[r2SCAN meta-GGA] BiHf2TaO8 (space group P1, no. 1): density = 10.37 g/cm³, energy above competing phases = 97 meV/atom, cohesive energy = 6.82 eV/atom
[DFT (PBE)] EuPtSi (space group P-6m2, no. 187): volume = 21.9 Å³ per atom
[r²SCAN+U] Ba11VO13 (space group P4/mmm, no. 123): density = 5.98 g/cm³, energy above competing phases = 14 meV/atom
[DFT (PBE)] CsFeO2 (space group Fd-3m, no. 227): formation energy = -1.48 eV per atom
[r²SCAN+rVV10] Na2Ag2SiS4 (space group Fddd, no. 70): calculated band gap = 1.88 eV
[r2SCAN meta-GGA] CdS2 (space group Pnnm, no. 58): density = 4.48 g/cm³, cohesive energy = 2.78 eV/atom
[DD-r²SCANH] Na4LiF5 (space group C2/m, no. 12): excess of the least direct gap over the band gap by DD-r2SCANH = 0.00 eV
[r²SCAN+rVV10] TlBr3 (space group I4132): formation energy = -0.53 eV per atom; vs measured: TlBr3 (phase not stated): formation enthalpy = -59 kcal/mol, or -0.64 eV/atom (298 K)